DFT results

- Fe₂O(BO₃) warwickite (P2₁/c, no. 14): r2SCAN+U site magnetic moment (max.) 3.95 μB, magnetic polarization J 0.00 T, FM stabilisation energy against the most favourable competing order -45 meV per magnetic atom
- Pd5S2 (C2/c), (001) surface, slab: large: r2SCAN CO adsorption energy (r2SCAN) -1.243 eV
- Sc₂GaTe (Cmcm, no. 63), neutral V_Ga center: PBEsol net moment change per monovacancy (ΔM_vac) 0.00 μB
- Ag₈Hg₁₆In₇TcSe₃₂ (P1, no. 1): r2SCAN+rVV10 ΔEf -0.31 eV/atom
- V₃CAs (Cmcm, no. 63): r2SCAN+rVV10 magnetic moment per atom 0.00 Bohr magnetons per atom
- La₃AgSiS₇ (P6₃, no. 173): r2SCAN bulk modulus B 67 GPa
- NbW₅ (Cmmm, no. 65), Nᵢ center: r2SCAN (remark: sensitive to the k-mesh) N–host binding energy for a single guest atom 0.03 eV
- K₂Cu₂SnTe₄ (Fmm2, no. 42): r2SCAN+rVV10 mass density 5.33 g/cm3, ΔE vs. competing phases 21 meV atom⁻¹, cohesive energy (E_coh) 3.18 eV/atom